1. WMo [Amm2], -0.75% uniaxial strain along [010]: PBEsol longest distance from W to its first shell of neighbours 2.724 Å, mean transverse strain 0.204 %